DFT results

Calculations on Ba2TiSnO6 in Fm-3m with HSE yield a theoretical E_gap of 4.6 eV.